an S vacancy near the interface of amorphous HfO2 on monolayer MoS2, 1.5 Å into the monolayer MoS2 from interface 1, at a site bonded to 3 Mo by HISS (remark: one site in one model; a nearby site is lower; a lower state of another sort isn't counted; a broken-symmetry spin state; the same calculation in HSE06 missed its lab check) -> ε(0/-1) − E_VBM (monolayer MoS2) 1.18 eV, ε(-1/-2) − E_VBM (monolayer MoS2) 1.91 eV
S vacancy near the a-SiO2/monolayer-MoS2 interface, in monolayer MoS2, 1.5 Å from interface 1, coordinated by 3 Mo by TASK (remark: one site in one model; a broken-symmetry spin state; the same calculation in HSE06 missed its lab check) -> ε(0/-1) − E_VBM (monolayer MoS2) 1.44 eV
an S vacancy near the interface of amorphous Al2O3 on monolayer MoS2, 1.5 Å into the monolayer MoS2 from interface 1, at a site bonded to 3 Mo by HISS (remark: one site in one model; a broken-symmetry spin state; the same calculation in HSE06 missed its lab check) -> ε(0/-1) − E_VBM (monolayer MoS2) 1.14 eV, ε(-1/-2) − E_VBM (monolayer MoS2) 1.97 eV